First-principles data

Σ33 (714)[11-2] symmetric tilt grain boundary in diamond-cubic Si by DFT (PBEsol) (remark: from thin grains and few k-points, so it can be tenths of an eV off; may depend on the cell's size) => highest occupied level vs. bulk VBM -0.04 eV, lowest empty level relative to the bottom of the bulk conduction band 0.17 eV
Sigma 17 (530)[001] symmetrical tilt GB in MgO with the NaCl structure by DFT (PBEsol) (remark: from thin grains and few k-points, so it can be tenths of an eV off; a lower structure may exist) => highest occupied level vs. bulk VBM 0.02 eV, lowest empty level relative to the bottom of the bulk conduction band -1.22 eV